{"compound": "intermetallic Ca3Ag9Al2", "space_group": "Immm", "method": "DFT (r2SCAN)", "Bader partial charge averaged over Ca sites [e]": 1.43, "Bader partial charge averaged over Ag sites [e]": -0.65, "Bader partial charge averaged over Al sites [e]": 0.78}
{"compound": "intermetallic Ba2Sr6PdPt", "space_group": "Fm-3m", "method": "DFT (r2SCAN)", "Bader partial charge averaged over Pd sites [e]": -2.45, "Bader partial charge averaged over Pt sites [e]": -2.69}